Simulation summary

HSEsol gives HfSi<sub>2</sub>C<sub>3</sub> (space group No. 36) a calculated E<sub>g</sub> of 0.89 eV.
HSE06@PBE gives In2Al2AsP2Sb (space group Pm) a calculated E<sub>g</sub> of 1.05 eV.
PBE0@PBE gives the (100) surface of ZrO2 (space group P42/nmc) (5.4 Å film) a calculated E<sub>g</sub> of 5.12 eV. In experiments on bulk ZrO2 (tetragonal, P42/nmc), the band gap is 5.8 eV.
GGA-PBEsol predicts that the L12 AlCu<sub>3</sub>(111) surface (space group No. 221) (8.5 Å film) has a calculated E<sub>g</sub> of 0.00 eV.
GGA-PBEsol predicts that ordered Sn<sub>0.25</sub>Si<sub>0.75</sub> (space group No. 8) (remark: doubtful: the gap is so narrow that the bands may be crossed or inverted) has a calculated E<sub>g</sub> of 0.07 eV.
HSE06@PBE predicts that a sheet of Mg4I5Br3 (space group Cm) (1 layer) has a calculated E<sub>g</sub> of 4.72 eV.
GGA-PBE predicts that the (100) surface of TiMoAl4 (space group P2/m) (6.1 Å film) has a calculated E<sub>g</sub> of 0.00 eV.
HSE06@PBE gives SnPtS<sub>4</sub> (space group No. 12) a calculated E<sub>g</sub> of 1.23 eV.
WC predicts that Ga2LaYO6 (space group R32) has a calculated E<sub>g</sub> of 3.81 eV.
PBE0@PBE predicts that the Cd<sub>2</sub>ZnS<sub>2</sub>Se(11-20) surface (space group No. 156) (4.1 Å film) has a calculated E<sub>g</sub> of 3.86 eV.
GGA-PBE predicts that the TlI(110) surface (space group No. 225) (10.1 Å film) has a calculated E<sub>g</sub> of 2.65 eV. In experiments on bulk TlI (Cmcm), the band gap is 2.79 eV.
HSE gives the Al<sub>4</sub>P<sub>2</sub>AsSb(11-20) surface (space group No. 160) (6.1 Å film) (remark: doubtful: the step to a band edge, which was taken from another method's bands, may not hold here) a calculated E<sub>g</sub> of 0.67 eV.